PBEsol predicts that tetragonal Sc5Co4Sb (scandium cobalt antimonide) in P4/mmm (spin-polarized, FM) has a net magnetic moment of 0.04 μB per atom.